First-principles data

According to r2SCAN, Li2CrH4 in Pbam has a formation energy from the elements of -0.3 eV per atom.
At the r2SCAN level, AlAcO3 in Pm-3m shows a formation energy from the elements of -3.6 eV per atom.